Simulation summary

crystal, symmetry, case, method, remark, surface energy [J/m^2]
Al1 Cu16 Si7 Te32 Y1 Zn7, Cm, (100) surface plane, r2SCAN, may be polar, 0.4
Hf3TiO6, Cmm2, (201) surface, r2SCAN, -, 1.5
Ba2 Ga1, Pnma, (112) surface plane, r²SCAN+rVV10, -, 0.6
cubic Laves phase HfCr2, -, (211) surface plane, r2SCAN, -, 2.3
As1 B2 P1, P3m1, (11-20) surface plane, r2SCAN, -, 1.4
Be3 Co1 Ti4, R-3m, (10-10) surface plane, r2SCAN, -, 2.5
La3ScO, Pm-3m, (211) surface, r²SCAN+rVV10, -, 1.2
Hf4 N6 Y1, Cmcm, (001) surface plane, r2SCAN, -, 2.0
Li7 P1 Zn1, P3m1, (10-10) surface plane, r2SCAN, -, 0.6
As1 In6 P5, C222, (130) surface plane, r²SCAN+rVV10, -, 0.8
Al1 Ge1 Na1 O4, I-4, (110) surface plane, r2SCAN, perhaps lowered by a distortion, 1.2
CuBS2, I-42d, (102) surface, r2SCAN, -, 0.5
Co5 Rh1 Ta2, P4/mmm, (110) surface plane, r2SCAN, -, 2.7
Br18 Cs6 In1 Pb5, P1, (100) surface plane, r²SCAN+rVV10, -, 0.2
Cu1 Se4 Tl2 V1, Fddd, (012) surface plane, r²SCAN+rVV10, -, 0.3
In2 Mo3 O12, C2/c, (010) surface plane, r2SCAN, -, 0.2